| compound | system | functional | Ea of the reverse step, with the products adsorbed apart as the reference [eV] |
|---|---|---|---|
| surface reaction SiH3CH3* → SiH2CH3* + H* over PtSi(011), Si-terminated, axes b < a < c, with a preadsorbed F density of 5.1 per nm² | 1.58 nm² surface supercell | RPBE//rev-vdW-DF2 | 0.24 |